Calculated properties

As₅CZr₆ in C2/m, monoclinic
functional: DFT (PBEsol)
mean distance between the arsenic site and the 6 closest atoms: 2.730 angstrom